Simulation summary

rearranged form of fluorinated wurtzite ZnO(10-10), with F, recoil ejection of F from the surface, kick 25° from the outward normal at a random open azimuth to the F atom, which has 2 F-Zn bonds to the surface and is outermost, 1.34 nm² cell at 0 K, one trajectory after a recoil of 6.659 eV
functional: r2SCAN molecular dynamics
force pulling the F atom back toward the surface at 7.88 fs: 2.87 eV/Å
force pulling the F atom back toward the surface at 15.56 fs: 2.76 eV/Å
force pulling the F atom back toward the surface at 26.23 fs: 1.84 eV/Å
force pulling the F atom back toward the surface at 39.03 fs: 0.89 eV/Å
force pulling the F atom back toward the surface at 53.66 fs: 0.45 eV/Å
force pulling the F atom back toward the surface at 71.94 fs: 0.24 eV/Å